Calculated properties

normal As–As bond in the vicinity of the In0.5Ga0.5As(001)/Al2O3 interface (In0.5Ga0.5As with As termination), 1.2 Å into the In0.5Ga0.5As from interface 2, the lower As-terminated (001) face of In0.5Ga0.5As against Al2O3, at a site bonded to 1 Al + 1 As + 1 Ga + 1 In by DFT-r2SCAN (remark: one site in one model; one charge is only metastable; a lower state of another sort isn't counted; includes a wider rearrangement of the stack; the same calculation in HSE06 missed its lab check) => Et − Ev (+1/0), In0.5Ga0.5As -0.40 eV